r2SCAN+rVV10 gives the reaction Sn-O-H* + HfCl4 → Sn-O-HfCl3* + HCl (next cycle's ligand exchange; following O-H* + SnCl4 → O-SnCl3* + HCl and then O-SnCl3* + H2O → O-SnCl2(OH)* + HCl and then O-SnCl2(OH)* + H2O → O-SnCl(OH)2* + HCl and then O-SnCl(OH)2* + H2O → O-Sn(OH)3* + HCl; the grafted Sn is bonded to one O and one OH of the surface) on SiO2(101) surface (α-cristobalite) bearing 4.9 OH/nm² as single silanols (1.63 nm² slab cell) a d(Hf-O) of the new bond, product of 1.90 angstrom.
r2SCAN+rVV10 gives the reaction O-Hf(MeCp)2(OMe)* + H2O → O-Hf(MeCp)2(OH)* + MeOH (co-reactant's ligand exchange; following O-H* + Hf(MeCp)2Me(OMe) → O-Hf(MeCp)2(OMe)* + CH4; the grafted Hf is bonded to one O of the surface) on hydroxylated m-HfO2(-111) (2.3 terminal OH nm⁻², 2.3 bridging OH nm⁻²) (1.31 nm² slab cell) a d(Hf-O) of the new bond, product of 2.10 angstrom.
r2SCAN+rVV10 predicts that the reaction O-H* + HfCpCl3 → O-HfCl3* + CpH (HfCpCl3 = trichloro(cyclopentadienyl)hafnium) on amorphous TiO2 with 4.1 OH per 100 Å² of surface (lateral cell area: 1.46 nm²) (remark: one patch of a glass that a learned potential made) has a d(Hf–O) of the new bond in the product of 2.25 angstrom.